Calculated properties

compound  space group  system  theory  remark  result
OH-terminated amorphous SiO$_{2}$ (4.1 OH nm⁻²)  -  Cl atom (in Cl3Hf; bonded to Hf; one of 3 alike) of the adsorbed product of the step O-H* + HfCl4 → O-HfCl3* + HCl, coverage 0.69 × 10¹⁴ cm⁻²  HSE06 ΔSCF on r2SCAN+rVV10 geometries  its lab check passed, but had no case like this; one small patch, and a learned potential made the glass; the surface is metastable, as it has a lower form; the product may have lower forms  Cl 2p3/2 XPS binding energy referred to the vacuum level of the surface before adsorption and calibrated to a single measured peak 204.94 eV
NbSi2  P6222  free-standing 0.66 nm thick (0001) film, 3 atomic layers, 300 K, current along [11-20]  RPBE on rescaled r2SCAN geometries  not checked against measurements  G$_{ball}$/W (ΔE$_{F}$ = -0.2 eV) 5.77 G₀/nm; G$_{ball}$/W (ΔE$_{F}$ = -0.1 eV) 4.33 G₀/nm; G$_{ball}$/W (ΔE$_{F}$ = +0.1 eV) 4.98 G₀/nm; G$_{ball}$/W (ΔE$_{F}$ = +0.2 eV) 5.40 G₀/nm
loss of one H atom from adsorbed CH$_{3}$CH(CH$_{2}$)NC(CH$_{3}$)N to the Al/Co-terminated CoAl(110) surface, leaving CH$_{3}$C(N)NCH(CH$_{2}$)CH$_{2}$* and H*  -  -  rev-vdW-DF2  not checked against measurements  reaction energy relative to isolated adsorbed species, without coadsorbate interactions 0.00 eV
surface-bound MoCl on silicon-terminated tetragonal MoSi$_{2}$(112)  -  -  RPBE//rev-vdW-DF2  the same calculation in rev-vdW-DF2 missed its lab check  ΔE$_{f}$ (vs. Mo(s), HCl(g), H$_{2}$(g)) -1.39 eV
lutetium-doped AlN, hexagonal BN-like polymorph with planarity enforced, 8.33% cation-site doping  -  in-plane lattice fixed to that of wurtzite (0001) at -1% biaxial strain, one Al$_{44}$Lu$_{4}$N$_{48}$ special quasirandom structure  DFT (r2SCAN)  not checked against measurements  ΔE relative to the wurtzite film 485.0 meV per formula unit
amorphous InGaZnO$_{4}$ generated with a cooling rate of 270 K/ps  -  Ga atom (bonded to 4 O at 1.82 to 1.92 Å), quenched structure 5, no defects  DFT (r2SCAN)  such values missed their lab check; a learned potential made the glass  ⁷¹Ga quadrupolar coupling constant C_Q 16.4 MHz; η (EFG) 0.16
reaction MoH2(cyclo[CCHCHCHCH])(Cp)* → MoH2(Cp)* + cyclo[CCHCHCHCH]* on Mo(321)  -  -  harmonic transition-state theory on r2SCAN+rVV10//rev-vdW-DF2  the same calculation in rev-vdW-DF2 missed its lab check on barriers  200 °C forward rate constant, log10(k/s⁻¹) 8.3; 300 °C forward rate constant, log10(k/s⁻¹) 9.1; 400 °C forward rate constant, log10(k/s⁻¹) 9.7; common logarithm of the rate constant of the back reaction in s⁻¹ per site, at 300 °C and unit coverages 4.6
rock-salt TiN(001) / hcp Ru(0001) junction  -  layers listed bottom to top, 11:16 commensurate supercell, up to 1.5% strain, close-packed directions misaligned by 4° between successive crystals  LAK + Landauer transport  the same calculation in r2SCAN missed its lab check on sharp joins of pure metals; an idealized interface; a lower structure may exist  AR 1.13 fΩ m²; mean electron reflection coefficient for incidence from the bottom TiN layer 52.4 %; mean electron reflection probability for incidence from the upper Ru 68.5 %; G/A (Landauer) 0.5366 ×10¹⁵ S/m²
the gas-phase reaction GeMe3(NEt2) → GeMe3(NHEt) + C2H4  -  -  PBE0-D3(BJ)  not checked against measurements  molar enthalpy of reaction, Δ_rH_m, at 298 K 85.5 kJ mol⁻¹; ΔrS(298 K, 1 bar) 171 J/(mol K)
interstitially dissolved H at the Σ3 (111)[1$\bar{1}$0] symmetric tilt grain boundary in CsCl-type NiAl  -  segregant areal density 1.76 nm^-2  LAK + Landauer transport  the same calculation in r2SCAN missed its lab check on pure metals' clean boundaries; may not be converged  segregation-induced change in GB specific resistance 0.004 fΩ m²; AR 0.722 fΩ m²; mean electron reflection probability 43.8 %; G/A (Landauer) 0.6062 ×10¹⁵ S/m²
hydrolytic cleavage of the Si-Si bond of Si(SiH$_{3}$)(OH)F-SiH$_{3}$ in liquid water (cluster model for Si)  -  in neat water with 3 additional explicit waters, associative route  PBE0-D3(BJ)/SMD//B3LYP-D4  this method missed its lab check  ΔG(separated reactants → reactant complex) at 25 °C 7.9 kJ mol⁻¹; Gibbs energy change at 25 °C on going from the separated reactants to transition state 1 (Si-O formation accompanied by 2 H transfers) 53.8 kJ mol⁻¹; G(adduct intermediate) − G(separated reactants) at 25 °C 55.9 kJ mol⁻¹; Gibbs free energy of TS2 (Si–Si cleavage with 3 H transfers) relative to the separated reactants at 25 °C 79.0 kJ mol⁻¹; free energy of the product complex with respect to the isolated reactants at 25 °C -91.6 kJ mol⁻¹
the gas-phase dissociation B(allyl)Cl2 → BCl2 + allyl  -  -  CCSD(T)//ωB97X-D3(BJ)  not checked against measurements  bond strength (BDE, 0 K) 3.82 eV